First-principles data

crystal; space group; case; theory; remark; result; experiment
ZrAuCuIn; F-43m, No. 216; -; HSE06; -; "electronic density of states near the Fermi level (within about 0.2 eV) 0.316 states/eV per atom; ⟨vF⟩ 7.475 10⁵ m/s; Voigt–Reuss–Hill shear modulus 40.38 GPa; aggregate Young's modulus Y (VRH) 109.8 GPa; c11 154.3 GPa; c12 117.8 GPa"; -
TaZnGa2; P4/mmm, No. 123; -; r2SCAN; -; "electronic density of states near the Fermi level (within about 0.2 eV) 0.452 states/eV per atom; ⟨vF⟩ 6.679 10⁵ m/s; Drude plasma energy ħω_p averaged over directions 6.894 eV; in-plane Drude plasma frequency 6.847 eV; free-carrier plasma energy in the c direction 6.987 eV; direction-averaged ρλ 8.958 10⁻¹⁶ Ω m²"; -
Mn2CoGa; F-43m, No. 216; +3.6% biaxial strain parallel to (001); r2SCAN; -; "electronic density of states near the Fermi level (within about 0.2 eV) 0.315 states/eV per atom; ⟨vF⟩ 5.357 10⁵ m/s; spin polarisation of the electronic states near the Fermi level 38.25 %; largest on-site spin moment 3.677 μB; strain energy per atom 8.810 meV per atom; mean biaxial stress (tension positive) 3.358 GPa"; -
ordered Ti2Mo0.5W0.5C2; Pm, No. 6; -1.5% biaxial strain parallel to (001); mBEEF; -; electronic density of states near the Fermi level (within about 0.2 eV) 0.248 states/eV per atom; -
ZrNbIn; I4mm, No. 107; -; mBEEF; -; "electronic density of states near the Fermi level (within about 0.2 eV) 1.129 states/eV per atom; ⟨vF⟩ 2.427 10⁵ m/s"; -
NbS2; R-3m; -; BEEF-vdW; -; "electronic density of states near the Fermi level (within about 0.2 eV) 0.646 states/eV per atom; ⟨vF⟩ 4.053 10⁵ m/s"; -
ZnCuSi; F-43m, No. 216; -; SCAN+rVV10; -; "electronic density of states near the Fermi level (within about 0.2 eV) 0.282 states/eV per atom; ⟨vF⟩ 11.10 10⁵ m/s"; -
Mg4PdAl; I422, No. 97; -; BLYP+SOC; -; electronic density of states near the Fermi level (within about 0.2 eV) 0.333 states/eV per atom; -
Ta2Nb3V; R-3m, No. 166; -; r2SCAN; -; electronic density of states near the Fermi level (within about 0.2 eV) 0.895 states/eV per atom; -
Cu5Si; Cmmm, No. 65; -; LDA; -; electronic density of states near the Fermi level (within about 0.2 eV) 0.307 states/eV per atom; -
Ni2Ge; P6_3/mmc, No. 194; -; LDA; -; electronic density of states near the Fermi level (within about 0.2 eV) 0.609 states/eV per atom; -
ordered YCuGe0.5Sn0.5; P-6m2, No. 187; -; r2SCAN; -; "electronic density of states near the Fermi level (within about 0.2 eV) 0.320 states/eV per atom; Voigt–Reuss–Hill shear modulus 52.39 GPa; aggregate Young's modulus Y (VRH) 130.9 GPa; c11 186.5 GPa; c12 64.25 GPa; c13 56.39 GPa"; -
HfTa3P4; Pm-3m; -; r2SCAN; doubtful; electronic density of states near the Fermi level (within about 0.2 eV) 0.684 states/eV per atom; -
CuIn4; Pm-3m, No. 221; -; LAK; doubtful; electronic density of states near the Fermi level (within about 0.2 eV) 0.378 states/eV per atom; -
NbTi3N4; Pmmm, No. 47; -; r2SCAN; -; electronic density of states near the Fermi level (within about 0.2 eV) 0.399 states/eV per atom; -
ZrAuGa; P63/mmc; -; SCAN+rVV10; -; "electronic density of states near the Fermi level (within about 0.2 eV) 0.645 states/eV per atom; total-energy difference E − E_F-43m 43.62 meV per atom"; -
fluorite-type PtAl2; -; -2.4% strain applied along the [111] axis; rVV10+SOC; -; "electronic density of states near the Fermi level (within about 0.2 eV) 0.408 states/eV per atom; ⟨vF⟩ 9.181 10⁵ m/s; strain energy per atom 3.763 meV per atom; longitudinal stress in uniaxial tension (+) or compression (−) -2.790 GPa"; -
Ti3TaAl2C2; P3m1; -; vdW-DF-cx; -; electronic density of states near the Fermi level (within about 0.2 eV) 0.371 states/eV per atom; -
CaMg2PdPt; Cmcm, No. 63; -; HSE06; doubtful; electronic density of states near the Fermi level (within about 0.2 eV) 0.269 states/eV per atom; -
SnGe6C; P3m1, No. 156; +2.25% strain applied along the [0001] axis; OFR2; -; "electronic density of states near the Fermi level (within about 0.2 eV) 0.201 states/eV per atom; strain energy per atom 5.333 meV per atom; longitudinal stress in uniaxial tension (+) or compression (−) 3.557 GPa"; -
Ni6SiAs; P4/mmm; -; r²SCAN+rVV10; doubtful: the average over energy may be far from the value at the Fermi level itself, and can even change the other way; electronic density of states near the Fermi level (within about 0.2 eV) 0.581 states/eV per atom; -
Hf2Rh; I4/mcm, No. 140; -; vdW-DF3-opt1; -; electronic density of states near the Fermi level (within about 0.2 eV) 1.207 states/eV per atom; -
Nb3W2Mo; P2/m, No. 10; uniaxially strained by +2.25% along [001], zero transverse strain; r²SCAN+SOC; -; electronic density of states near the Fermi level (within about 0.2 eV) 0.665 states/eV per atom; -
YNi2Si2; I4/mmm; -1% biaxial strain in the (110) plane; r²SCAN+SOC; -; "electronic density of states near the Fermi level (within about 0.2 eV) 0.567 states/eV per atom; strain energy per atom 2.304 meV per atom; mean biaxial stress (tension positive) -2.471 GPa"; -
HfNb2Mo3; P4/mmm, No. 123; -; r²SCAN+SOC; -; electronic density of states near the Fermi level (within about 0.2 eV) 1.025 states/eV per atom; -
L12 Ni3Fe; -; -1% strain applied along the [110] axis; PBEsol; -; "electronic density of states near the Fermi level (within about 0.2 eV) 0.741 states/eV per atom; ⟨vF⟩ 2.971 10⁵ m/s; spin polarisation of the electronic states near the Fermi level -57.57 %; largest on-site spin moment 2.862 μB; strain energy per atom 0.988 meV per atom; longitudinal stress in uniaxial tension (+) or compression (−) -3.168 GPa"; unstrained Ni3Fe (Cu3Au type (L1_2), Pm-3m): ordered moment 2.97 μB (for Fe, 298 K, neutron diffraction and magnetization)
HfZrSi; P4/nmm, No. 129; at the lattice parameters of HfTiSi; AM05; -; electronic density of states near the Fermi level (within about 0.2 eV) 0.437 states/eV per atom; -
VZrCN; I4_1md, No. 109; -; mBEEF; -; electronic density of states near the Fermi level (within about 0.2 eV) 0.561 states/eV per atom; -
Mg2AuZn3; R-3m, No. 166; -; LAK; -; electronic density of states near the Fermi level (within about 0.2 eV) 0.234 states/eV per atom; -
BaPdCuGa; R3m, No. 160; +3% biaxial strain parallel to (0001); HSE06; -; "electronic density of states near the Fermi level (within about 0.2 eV) 0.479 states/eV per atom; ⟨vF⟩ 6.150 10⁵ m/s; strain energy per atom 20.31 meV per atom; mean biaxial stress (tension positive) 4.344 GPa"; -
Sc3Ir2In3; P-62m, No. 189; -; MS2; -; electronic density of states near the Fermi level (within about 0.2 eV) 0.607 states/eV per atom; -
NbAgCo3Ni; R3m, No. 160; +1.5% biaxial strain parallel to (0001); vdW-DF-cx; -; "electronic density of states near the Fermi level (within about 0.2 eV) 1.124 states/eV per atom; spin polarisation of the electronic states near the Fermi level -47.87 %; largest on-site spin moment 1.016 μB"; -